First-principles data

cubic AlAgPdHf in F4̄3m, #216, at 20 GPa by hybrid DFT (HSE06) (remark: without LO-TO splitting) → highest Γ-point phonon frequency 279 cm⁻¹